{"compound": "In2GaAlSe6", "space_group": "No. 15", "system": "(001) face, 7.9 Å thick layer", "method": "HSE06 hybrid DFT", "calculated Eg (direct) [eV]": 2.343}
{"compound": "Mg2AgGaS4", "space_group": "No. 121", "method": "HSE06 hybrid DFT", "calculated Eg (direct) [eV]": 3.363}